First-principles data

crystal; symmetry; theory; result
Nb6MnIn; Pm-3, no. 200; r2SCAN; "shortest Nb–Nb bond length 2.53 Å; d_NN(Nb–Mn) 2.91 Å; d_NN(Nb–In) 2.95 Å"
Ag2GeS3; Cc, no. 9; r2SCAN; "second-order elastic constant C44 13.8 GPa; second-order elastic constant C55 12.0 GPa; second-order elastic constant C66 11.7 GPa; second-order elastic constant C15 7.7 GPa; second-order elastic constant C25 -7.6 GPa; second-order elastic constant C35 -1.2 GPa"
ScFe2Al4; I4/mmm, no. 139; r2SCAN; "magnetization 0.094 T; spin polarisation at the Fermi level 36 %"
CsPb2PuO6; R3, no. 146; r²SCAN+U; "principal EFG component V_zz at the Cs site 11.2 ×10²¹ V/m²; η of the EFG at Cs 0.00; magnitude of e²qQ/h at the Cs site 0.933 MHz; highest NQR transition frequency for Cs 0.200 MHz"
SrNdCuS3; Pnma; r2SCAN; "average volume of strontium atoms by Bader partitioning 18.9 Å^3; average volume of neodymium atoms by Bader partitioning 18.6 Å^3; average volume of copper atoms by Bader partitioning 13.7 Å^3; average volume of sulfur atoms by Bader partitioning 29.0 Å^3"
La2Ag2GeSi; P3m1; r2SCAN; "number of 4s electrons per germanium atom in filled states 1.4; barycentre of the filled part of the Ge 4s band referenced to the Fermi energy -8.62 eV; number of 4p electrons per germanium atom in filled states 3.3; barycentre of the filled part of the Ge 4p band referenced to the Fermi energy -2.15 eV; number of 3p electrons per silicon atom in filled states 3.3; barycentre of the filled part of the Si 3p band referenced to the Fermi energy -2.16 eV"
Au5InTe; P4/mmm, no. 123; r2SCAN; volume per atom 20.7 Å3/atom
Mg2Pt; Pnma, no. 62; r2SCAN; "interband imaginary permittivity ε″ at 3 eV 8.0; interband imaginary permittivity ε″ at 5 eV 3.8"